Q: What does r²SCAN+D3(BJ) give for a sheet of TiPtSe2Te2 [Pm] (2 layers)?
A: The N(E) within ~0.2 eV of E_F is 0.203 states/eV per atom.